Computed values

## In3Ga3Al4P6Sb4 (space group Cm)
HSE06 results
remark: doubtful: it includes the strain energy of another functional's geometry
mixing enthalpy with respect to R3m In$_3$Al$_2$P$_3$Sb$_2$ and R3m Ga$_3$Al$_2$P$_3$Sb$_2$: 3.880 meV/atom